{"compound": "reconstructed amorphous Al2O3 with F", "system": "recoil ejection of Al from the surface, outward kick perpendicular to the surface on the Al atom (3 Al-O plus 1 Al-F surface bonds, 2.74 Å below the top atom), 1.11 nm² supercell at 0 K, one trajectory after 20.64 eV recoil", "method": "r²SCAN molecular dynamics", "remark": "a learned potential made the glass", "rise of the Al (at 4.5 fs) [Å]": 0.54, "rise of the Al (at 9.26 fs) [Å]": 1.08, "rise of the Al (at 13.56 fs) [Å]": 1.52, "rise of the Al (at 19.34 fs) [Å]": 2.05, "rise of the Al (at 26.11 fs) [Å]": 2.59, "rise of the Al (at 32.48 fs) [Å]": 3.03}